PET-MAD-S 1.6 (machine-learned potential) run on Zr3InC (C2/m) (remark: without LO-TO splitting) finished: highest phonon wavenumber at q = 0 (without LO–TO splitting) = 557 cm-1
r2SCAN run on Ti2Mo2Ru (I4/mmm), (110) surface, 4.4 Å film finished: DOS within ~0.2 eV of E_F = 1.143 states/eV per atom
PET-OMat-S (machine-learned potential) run on TiVFeCo (F-43m, No. 216), niobium incorporated on the titanium sublattice, 1 in every 8 substituted finished: substitution energy E_sub = 0.87 eV
r2SCAN run on (001)-oriented Mo3Zn2N surface (P4132, No. 213), 5.0 Å thick film finished: WF = 4.12 eV
HSE06 run on (11-20)-oriented BaRhCu2 surface (R3m, No. 160), 8.6 Å thick film (remark: doubtful: it includes the strain energy of another functional's geometry) finished: specific surface energy = 0.83 J/m^2
r2SCAN+rVV10 run on (110)-oriented Ni3Ga2Al surface (P4/mmm, No. 123), 8.1 Å thick film finished: specific surface energy = 1.63 J/m^2
HSE06 run on (010)-oriented ScNb2O6 surface (P21/c, No. 14), 9.5 Å thick film finished: VBM depth below vacuum = 5.02 eV
r2SCAN+rVV10 run on Ca2VN3 (Cmc21, No. 36) finished: theoretical maximum gap around the Fermi energy = 2.106 eV, theoretical occupied-unoccupied gap = 2.106 eV
HSE06 run on ordered Ba0.25Ca0.75Al2 (Cm, No. 8), zinc incorporated on the aluminum sublattice (site 2 of 4), 1 in every 24 substituted finished: DOS within ~0.4 eV of E_F = 0.439 states/eV per atom
PBEsol run on KNaPdSe2 (Cmc21), (110) surface, 3.6 Å film finished: electron affinity = 2.59 eV
HSE06 run on MgLaAg (P-62m, No. 189) finished: DOS within ~0.4 eV of E_F = 0.767 states/eV per atom
rVV10 run on Ta2CSb2 (R-3m, No. 166), 2D sheet, number of layers: 1 finished: theoretical VBM–CBM gap = 0.00 eV